{"compound": "an O vacancy with added H near the interface of HfO2 on Ge(001)", "system": "0.4 Å into the amorphous HfO2 from interface 1, the upper (001) face of Ge against HfO2", "method": "HSE06", "remark": "one site in one model; the passivant doesn't stay bonded at the defect; includes a wider rearrangement of the stack; not checked against measurements", "E_b,H (positive if bound) w.r.t. interstitial H 1.4 Å into amorphous HfO₂ at mid-gap E_F of Ge [eV]": 0.13, "H binding energy (positive if bound) relative to interstitial H 1.4 Å into amorphous HfO₂, Fermi level at the CBM of Ge [eV]": 0.13}
{"compound": "Re_3 cluster on bare TaN(100) with a distorted cubic structure of the substrate", "system": "lowest flat-lying form", "method": "PBEsol", "remark": "a soft, vacancy-free slab, unlike the real crystal", "d_min(Re-Re) in the cluster [Å]": 2.46, "min. distance to a surface nitrogen atom [Å]": 1.92, "total Bader charge of the cluster [e]": -0.56, "net spin magnetisation of the cluster by Hirshfeld partitioning [Bohr magnetons]": 0.0, "adhesion energy of the cluster to the support, without cluster relaxation energy (positive = attractive) [eV]": 12.17}
{"compound": "rhombohedral LaAlO3", "space_group": "R-3c", "system": "Mg on Al's site next to Si on Al's site, charge 0", "method": "r2SCAN", "remark": "such values missed their lab check", "O 1s binding energy shift relative to defect-free bulk in the initial-state approximation (single atom 0.2 Å from the defect centre) [eV]": 0.13, "O 1s binding energy shift relative to defect-free bulk in the initial-state approximation (single atom 2.5 Å from the defect centre) [eV]": 0.36, "O 1s binding energy shift relative to defect-free bulk in the initial-state approximation (single atom 2.6 Å from the defect centre) [eV]": 0.36, "oxygen 1s initial-state chemical shift in binding energy, referenced to the perfect lattice and averaged over the 2 atoms in the lower-valued of 2 distinct sets lying 2.7 Å from the centre of the defect [eV]": -0.36, "initial-state O 1s core-level binding energy shift relative to the pristine crystal, averaged over 2 atoms at 2.7 Å from the defect center (higher value of 2 inequivalent site types at that distance) [eV]": 0.35, "average change in oxygen 1s binding energy from its perfect-crystal value for 2 atoms 2.8 Å from the defect center (initial-state approximation) [eV]": -0.35}
{"compound": "amorphous In-Ga-Zn oxide (In:Ga:Zn = 2:1:3)", "system": "O atom (bonded to 2 In and 2 Zn; 3.33 Å from the defect) at an O vacancy holding one H (charge -1; as H on metal; the missing O was bonded to 2 In and 2 Zn; nearest metals Zn at 1.8 Å, Zn at 1.9 Å, In at 2.4 Å, In at 3.1 Å and Zn at 3.5 Å)", "method": "HSE06 on r2SCAN geometries", "remark": "such values missed their lab check; a learned potential made the glass; the structure isn't a minimum in HSE06; it may ionize in a larger cell; metals trap two of the electrons, and in HSE06 such forms are almost never as stable as charge +1", "NQCC C_Q for ¹⁷O [MHz]": 3.76}
{"compound": "corundum (Al₂O₃)", "system": "Ag_Al center, charge 0, spin 1, about C3 symmetry, nucleus: O with 3 Al at 1.82 to 1.95 Å and 1 Ag at 2.04 Å, 2.04 Å from the atom with the most spin, mean of 3 alike", "method": "DD-PBE0 on HSE06 geometries", "isotropic ¹⁷O hyperfine constant A_iso [MHz]": -31.7, "axial component of the ¹⁷O hyperfine tensor, (A∥ − A_iso)/2 [MHz]": -16.2, "eQV_zz/h at the ¹⁷O nucleus [MHz]": -3.40, "Voronoi atomic spin population ρ [electrons]": 0.174}
{"compound": "monoclinic HfO₂", "space_group": "P2₁/c", "system": "Mg_Hf–W_Hf center, in its lowest form at each charge", "method": "HSE06", "remark": "the supercell may bias an open shell's anisotropy; not checked against measurements", "defect level E(0/-1) − E_v, hydrostatic strain with ΔV/V₀ = -1.5% [eV]": 3.348, "defect level E(0/-1) − E_v, hydrostatic strain with ΔV/V₀ = +1.5% [eV]": 3.279, "(0/-1) charge transition level above the VBM at -2% biaxial strain in the (001) plane [eV]": 3.416, "(0/-1) charge transition level above the VBM at +2% biaxial strain in the (001) plane [eV]": 3.268, "Fermi level above E_V at which the stable charge state changes between 0 and -1, at -1% strain under uniaxial stress along [100] [eV]": 3.337, "Fermi level above E_V at which the stable charge state changes between 0 and -1, at +1% strain under uniaxial stress along [100] [eV]": 3.265}
{"compound": "non-crystalline SiO₂ bearing 4.1 fluorine atoms per nm²", "system": "etch step (*O)SiF3 + CH3F(g) → *OCH3 + SiF4(g) (CH3F breaking the last Si-O back bond; once the site has reacted with 2 HF), at the Si that starts bonded to F at 1.56, F at 1.57, F at 1.57 and O at 1.60 Å, whose 1.60 Å bond breaks, 1.45 nm² cell", "method": "r2SCAN+rVV10", "remark": "one patch of a glass that a learned potential made; one site of one small amorphous model; the surface is metastable, as it has a lower form", "bond length d_O–C in the product for the bond formed in the reaction [Å]": 1.43}
{"compound": "SiO2 on 4H-SiC(1-100)", "system": "added C atom (bonded to 3 C at 1.47 to 1.53 Å; 0.9 Å into the 4H-SiC from the interface) at interstitial C (charge +2; 0.9 Å into the 4H-SiC from the interface) in a stack", "method": "HSE06", "remark": "one small model of the interface; includes a wider rearrangement of the stack; atoms move off their sites", "IAO atomic charge of carbon in the electronic ground state [e]": 0.18}
{"compound": "second intermediate in the cleavage of the In–O bond of the In₂O₃ cluster model InCl₂(H₂O)-OIn(OH)₂(H₂O) by HF₂⁻ in aqueous solution", "system": "3 further explicit waters, etchant at 1 mol/L, a path on which the metal first binds the new group; at this point: with the bond whole and a new group other than water on the metal", "method": "B3LYP-D4/C-PCM", "length of the In–O bond to the leaving group [Å]": 2.202}
{"compound": "reaction Cu(P(CH3)3)(acac)* → Cu(CH3C(O)CHC(CH2)O)(P(CH3)3)* + H* on Al-terminated θ-CuAl2(001) precovered with 5.5 CH3 per nm²", "system": "1.83 nm² cell, acac: acetylacetonate", "method": "RPBE//rev-vdW-DF2", "remark": "the surface itself rearranges; the layer rearranges into a higher form than its reference, and a lower one may exist; it may split as it lands; the reactant is unbound in this method, so this means little", "barrier height from the adsorbed reactant to the transition state [eV]": 1.54}
{"compound": "diffusion of the pair of substitutional Co and a vacancy on Si sites along the (114)[1-10] symmetric tilt grain boundary in C11b WSi2", "method": "PBEsol", "remark": "not checked against measurements", "defect formation energy at the boundary minus that of the same defect in bulk WSi₂ [eV]": -4.72}
{"compound": "a-InGaZnO₄ (6.9 OH/nm²)", "system": "band of the antisymmetric deformation of CH3 bonded to Si (6 modes per cell) at the reacting site after the step O-H* + SiMe3(NMe2) → O-SiMe3* + HNMe2, 1.2 nm² cell", "method": "PBEsol", "remark": "not checked against measurements; one small patch, and a learned potential made the glass; the product may have lower forms; rough, from few k-points", "sum of the two in-plane components of the infrared intensity per cell [km/mol]": 31}
{"compound": "amorphous Ga-Zn oxide (Ga:Zn = 5:1)", "system": "O atom (of a hydroxyl; neighbours Ga at 1.86 Å (which has 5 O), Ga at 1.94 Å (5 O); H at 0.997 Å; 1.0 Å from the defect) at interstitial H (charge +1; as a hydroxyl; nearest metals Ga at 2.3 Å, Ga at 2.3 Å, Ga at 2.5 Å, Ga at 3.3 Å and Ga at 3.3 Å)", "method": "HSE06 ΔSCF on r2SCAN geometries", "remark": "a learned potential made the glass; without the cell's charged background, about 0.2 eV higher per unit of positive charge", "O 1s core-level shift (CLS) from the mean O binding energy in the pristine film [eV]": 1.15}
{"compound": "the reaction SiH2I2* → SiH2I* + I* on Si-terminated PtSi(011) (axes b < a < c) precovered with 5.1 F per nm²", "system": "1.58 nm² cell", "method": "harmonic transition-state theory on RPBE//rev-vdW-DF2", "remark": "the barrier may be too high, as the path starts above the reactants' lowest state; the surface itself rearranges; the layer rearranges into a higher form than its reference, and a lower one may exist", "log10 of the reverse reaction rate per site in s⁻¹ at unit coverages and 300 °C": 9.7, "log10 γ (reaction probability per gas-phase collision with the surface, no blocking by the layer, 300 °C)": -19.9}
{"compound": "Ni₂Si", "space_group": "Pnma", "system": "Y_Si center, rich limits set by the pure elements or spontaneous vacancies, ignoring other compounds", "method": "RPBE on r2SCAN geometries", "remark": "not checked against measurements", "Y impurity formation energy in the Ni-rich limit, referenced to bulk Y [eV]": 0.31, "Y impurity formation energy in the Si-rich limit, referenced to bulk Y [eV]": 1.85}
{"compound": "In-Ga-Zn oxide (amorphous, 1:1:2 metal atomic ratio)", "system": "O atom (bonded to 2 In and 2 Zn; 3.00 Å from the defect) at interstitial H (charge -1; as a hydroxyl; nearest metals Zn at 2.2 Å, In at 2.4 Å, Zn at 2.4 Å, Zn at 2.7 Å and Zn at 3.0 Å)", "method": "LAK on r2SCAN geometries", "remark": "such values missed their lab check; a learned potential made the glass; it may ionize in a larger cell; metals trap two of the electrons, and in HSE06 such forms are almost never as stable as charge +1", "NQCC C_Q for ¹⁷O [MHz]": 2.72}
{"compound": "glassy HfOF₂", "system": "reaction Hf* + F* + SiI4(g) → HfI* + SiFI3(g) at a top Hf atom (originally bonded to 6 F), 1.39 nm² cell", "method": "rev-vdW-DF2//r2SCAN+rVV10", "remark": "not checked against measurements; one site of one small amorphous model", "reaction energy of the ligand's uptake [eV]": -0.06}
{"compound": "rutile cell of 16 TiO₂ formula units with substitution of 1 Bi for Ti and 1 F for O", "system": "lowest arrangement found, stress-free, space group P1, the ideal rutile cell's axes a ≤ b, single domain at 0 K and fixed strain", "method": "PBEsol", "remark": "the same calculation in r2SCAN+rVV10 missed its lab check; the rutile cell can't hold a distortion that may lower it; a very soft mode makes the permittivity uncertain along one axis; functionals disagree on whether it's polar; the cell is polar, so this may be a frozen ferroelectric's response; undoped rutile TiO2 comes out much too soft", "smallest eigenvalue of the static dielectric tensor": 38.5, "intermediate principal static relative permittivity": 280, "max. principal static k-value": 394}
{"compound": "amorphous SnO2", "system": "reaction Sn-O + CH3OH → Sn-OCH3 + H-O of one molecule with one Sn-O bond, at one 1.93 Å bond picked for a low transition state, with the attacked Sn bonded to 5 O, and the leaving O to 2 Sn at an angle of 141° to the bond", "method": "PBE0-D3(BJ) on r2SCAN+rVV10 geometries", "remark": "a learned potential made the glass; the attacked bond doesn't fully break", "calculated gamma-point energy gap of the simulation cell at the TS geometry [eV]": 3.29, "calculated E_g (supercell, Γ, product state) [eV]": 3.15}
{"compound": "V₂N", "space_group": "P-31m", "system": "Ge interstitial migration", "method": "RPBE on r2SCAN geometries", "remark": "not checked against measurements", "in-plane migration barrier, (001) plane [eV]": 1.87, "3D migration barrier [eV]": 2.55, "formation energy of the highest transition state for Ge migration, referenced to bulk Ge [eV]": 6.63}
{"compound": "In-Ga-Zn oxide (amorphous, 1:3:6 metal atomic ratio)", "system": "In atom (neighbours O at 2.04, 2.08, 2.17, 2.20 and 2.25 Å; nearest metal Ga at 3.11 Å; 2.75 Å from the defect) at an O vacancy holding one H (charge 0; as H on metal; the missing O was bonded to 1 In, 2 Ga and 1 Zn; nearest metals Zn at 1.7 Å, Ga at 1.9 Å, Ga at 2.3 Å, In at 2.7 Å and Ga at 3.2 Å)", "method": "r2SCAN", "remark": "not checked against measurements; a learned potential made the glass; it may ionize in a larger cell; this method's Ga and In couplings were 30 to 70% too small in two measured radicals; the isotropic part lacks core polarization; this form is never the stable one in HSE06", "¹¹⁵In Fermi contact hyperfine coupling [MHz]": 202, "¹¹⁵In HFCC (smallest-magnitude principal component) [MHz]": 200, "principal value of A(¹¹⁵In) with the second-largest magnitude [MHz]": 201, "¹¹⁵In HFCC (largest-magnitude principal component) [MHz]": 204}
{"compound": "wurtzite AlN", "system": "Ca_Al–Vac_N center, charge -1, spin 1/2, about C1 symmetry, nucleus: N with 4 Al at 1.86 to 1.91 Å, 4.91 Å from the atom with the most spin", "method": "HSE06", "¹⁴N isotropic hyperfine coupling constant [MHz]": 22.6, "axial part b of the ¹⁴N hyperfine interaction (A∥ = a_iso + 2b) [MHz]": 2.28, "quadrupolar coupling constant C_Q for nitrogen-14 [MHz]": 0.15, "EFG asymmetry (V_xx − V_yy)/V_zz": 0.41, "Voronoi atomic spin population ρ [electrons]": 0.053, "spin-up minus spin-down s occupation in the atom's PAW sphere [electrons]": 0.008}
{"compound": "initially clean Cu(110) surface with S at a coverage of 1.4 × 10¹⁴ cm⁻²", "system": "recoil ejection of S from the surface, kick along the outward normal to the S atom, which has 5 S-Cu bonds to the surface and is outermost, 0.72 nm² cell at 0 K, one trajectory after a recoil of 5.627 eV", "method": "r2SCAN molecular dynamics", "outward normal displacement of S at t = 9.2 fs [Å]": 0.52, "outward normal displacement of S at t = 19.82 fs [Å]": 1.06, "outward normal displacement of S at t = 33.22 fs [Å]": 1.58, "outward normal displacement of S at t = 48.09 fs [Å]": 2.02, "outward normal displacement of S at t = 71.66 fs [Å]": 2.54, "outward normal displacement of S at t = 101.38 fs [Å]": 3.01}
{"compound": "aqueous [CeCl₂(OH)(H₂O)₄]⁺ ion", "system": "pentagonal bipyramidal, singlet", "method": "ωB97M-V/SMD//B3LYP-D4 with no outer waters", "IAO partial charge of Ce [e]": 1.21, "average IAO charge per Cl ligand [e]": -0.44, "OH ligand charge (IAO) [e]": -0.18, "average H2O ligand charge (IAO) [e]": 0.21, "charge of the most positive hydrogen atom in the intrinsic atomic orbital basis [e]": 0.438}